Simulation summary

monoclinic Ag<sub>5</sub>Br<sub>4</sub>Cl<sub>2</sub> [C2/m, no. 12] was studied in r2SCAN+rVV10, where its intraband plasma frequency equals 1.28 eV, its rms band velocity at the Fermi level equals 1.59 ×10⁵ m/s, its resistivity–mean free path product (ρλ) equals 52.3 ×10⁻¹⁶ Ω m², its ω<sub>p</sub>,min equals 0.68 eV, its largest principal value of ω<sub>p</sub> equals 1.82 eV and its ρ × λ (best axis) equals 27.1 ×10⁻¹⁶ Ω m².

Within r2SCAN+rVV10 shifted to the HSE06 gap, orthorhombic Rb<sub>2</sub>PtSb<sub>2</sub> [Cmcm, no. 63] is found to have a long-wavelength index of refraction of 3.17, an optical permittivity ε<sub>opt</sub> of 10.0, an index of refraction at 589 nm of 3.53, a birefringence Δn at long wavelengths of 0.595, a birefringence at a wavelength of 589 nm of 1.260 and a direct absorption onset at α = 1 μm⁻¹ of 1.27 eV.

tetragonal Ca<sub>2</sub>IrZn<sub>3</sub>Ga<sub>4</sub> [P-4m2, no. 115] was studied in r²SCAN, where its real part ε<sub>1</sub> of the complex permittivity for 633 nm light equals -14 and its ε″(633 nm) equals 16.

Within r²SCAN, tetragonal LaAu<sub>2</sub>GaAl<sub>4</sub> [P4/nmm, no. 129] is found to have a magnitude of e²qQ/h at the Ga site of 9.71 MHz, a max. NQR freq. (Ga) of 4.86 MHz, an electric field gradient (EFG) V<sub>zz</sub> at aluminum nuclei of 1.24 ×10²¹ V/m², an aluminum electric field gradient (EFG) asymmetry parameter of 0.69, a magnitude of e²qQ/h at the Al site of 4.41 MHz and a max. NQR freq. (Al) of 1.23 MHz.